a-In–Ga–Zn–O with cation ratio In:Ga:Zn = 1:1:2, O atom (bonded to 2 Ga and 2 Zn at 1.84 to 2.44 Å), non-defective cell, melt-quench realization 5 / r2SCAN with semicore states (remark: such values missed their lab check; a learned potential made the glass) / ¹⁷O C_Q 2.99 MHz